Computed values

Task: estimate the BLYP result for Ag3Sn in Pmmn (on the lattice of Cu3Sn).
Answer: electronic DOS in a window of about ±0.2 eV centered on the Fermi energy 0.242 states/eV per atom

Task: estimate the r2SCAN result for half-Heusler LiMgP in F-43m.
Answer: mean atomic volume 17.9 Å3/atom

Q: What does r2SCANh give for tin(IV) nitride (Sn3N4) in P6_3/m (at 20 GPa, started as P63/m)?
A: The theoretical smallest direct gap is 1.955 eV.
Experimentally, Sn3N4 (γ, spinel, Fd-3m) at ambient pressure has a band gap of 1.6 eV (direct, approximate).

Q: What does HSE06 give for CdGe2Br6 in P-3m1?
A: The theoretical smallest direct gap is 3.040 eV.

Task: estimate the PBE result for ordered Hf0.5Ti0.5O2 in P-4m2 (remark: doubtful).
Answer: theoretical smallest direct gap 2.394 eV

Task: estimate the r2SCAN+D3(BJ) result for hydrogen bromide (HBr) in I4mm (remark: doubtful).
Answer: a 4.127 Å

Q: What does CHGNet 0.3.0 (machine-learned potential) give for VNbSe4 in Cmmm (+2% biaxial strain in the (001) plane)?
A: The energy difference ΔE with respect to the unstrained lattice is 6.940 meV/atom and the direction-averaged in-plane stress σip (positive for tension) is 2.191 GPa.

Task: estimate the rev-vdW-DF2 result for Ga2SbBN4 in P-6m2.
Answer: ρ 4.609 g cm⁻³, mean nearest-neighbour distance 1.889 Å, a 3.272 Å, lattice parameter c 12.75 Å and avg. NN distance at the Sb site (3 neighbors) 1.889 Å